Formula & Symmetry & Theory & Formation energy [eV/atom] \\
\hline
CsNiO₂ & C2/m & r²SCAN+U & -1.2 \\
NaC6 & P63/mmc & r²SCAN+rVV10 & 0.0 \\
rubidium tetrafluoroferrate(III) (RbFeF₄) & P6̄2m & r²SCAN+U & -2.8 \\
Cd3Fe(SO4)4 & Pm & PBEsol & -1.4 \\